DFT results

SrLaY2Co (P4/mmm), neutral Y-on-Sr antisite, 30-atom cell by HSE06 hybrid DFT → density of states within about 0.4 eV of the Fermi level 0.902 states/eV per atom
VMo7 (R-3m), Hf(V) center, on 1 of 4 sublattice sites by HISS → density of states within about 0.4 eV of the Fermi level 0.379 states/eV per atom